DFT results

## ZrNbSi2Sb2 (P4mm, tetragonal), at the lattice parameters of ZrNbSi2As2
WC results
calculated band-gap energy: 0.0 eV

## PdGeS2Se (C2/m), +1.5% biaxial strain in the (010) plane
HSE results
calculated band-gap energy: 2.1 eV

## cubic PbTiO3 (Pm-3m)
RS-DDH results
calculated band-gap energy: 2.6 eV

## Ti2PtSiGe (Immm)
r2SCAN+SOC results
calculated band-gap energy: 0.0 eV

## Rb2ZrI3Br3 (R-3m, rhombohedral), at 2 GPa
GGA-PBEsol results
calculated band-gap energy: 1.5 eV

## MnIr2Sn (Fm-3m)
WC results
calculated band-gap energy: 0.0 eV

## C2H6O6 (P21/c, monoclinic), at 1.5 GPa
optPBE-vdW results
calculated band-gap energy: 3.7 eV

## potassium niobate (P4mm, tetragonal), shear strain of +5.4% between the [110] and [001] directions
HSE results
calculated band-gap energy: 3.4 eV